Task: estimate the PBEsol result for VRuGa (110) in I4mm, tetragonal (10.6 Å slab).
Answer: density of states within about 0.2 eV of the Fermi level 0.754 states/eV per atom